When an O atom (neighbours Ga at 1.89 Å (which has 4 O), Ga at 1.91 Å (4 O), Ga at 1.92 Å (4 O); 1.83 Å from the defect) at an O vacancy holding one H (charge +1; as H on metal; the missing O was bonded to 1 In and 3 Ga; nearest metals Ga at 1.9 Å, Ga at 1.9 Å, Ga at 2.2 Å, In at 2.3 Å and Ga at 3.4 Å) in amorphous In-Ga-O with In:Ga = 1:2 is calculated with r2SCAN ΔSCF (remark: not checked against measurements; a learned potential made the glass; without the cell's charged background, about 0.2 eV higher per unit of positive charge), the oxygen 1s core-level binding energy minus its mean value in the film without defects is 1.06 eV.

When N on O's site with added F near the interface of amorphous SiO2 on amorphous InGaZnO4 (model 2) (z = 1.5 Å into amorphous InGaZnO4, with z = 0 at interface 1) is calculated with DFT-HSE06 (remark: one site in one model; includes a wider rearrangement of the stack; an unsure charge correction; its depth differs with its charge; not checked against measurements), the passivation reaction energy at the midgap Fermi level of amorphous InGaZnO4, chemical potential set by F2 molecules (negative if exothermic) is -1.95 eV and the defect passivation energy using HF precursor, 1/2 H2 released, mid-gap Fermi level of amorphous InGaZnO4 (negative = energy released) is 0.95 eV.

We ran DFT-r2SCAN on an ordered alloy with Au on 1 of 16 W sites in wolfram (space group Im-3m, #229) (neutral W15Au supercell, space group Pm-3m) and found that its average lattice parameter a referred to the host unit cell is 3.174 Å.

We ran PBEsol ΔSCF on r2SCAN+rVV10 geometries on a surface O atom (bonded to W of the adsorbate; 2.7 Å above the adsorbate-free surface's top heavy atom) beside the adsorbed product of the step WF5* → WF4* + F* (earlier: WF6 dissociates at its bond to F) on bare, unpassivated (-111) surface of the monoclinic polymorph of HfO2 (adsorbed at an areal density of 0.76/nm²) (remark: its lab check passed, but had no case like this; the product may have lower forms; less sure, as electrons probably drifted into a level that the hole pulls down) and found that its binding energy Eb of the oxygen 1s level with respect to the vacuum level of the surface without adsorbates (calibrated to one measured line) is 536.79 eV and its binding energy offset of the oxygen 1s photoemission peak from the substrate's own peak is 1.14 eV.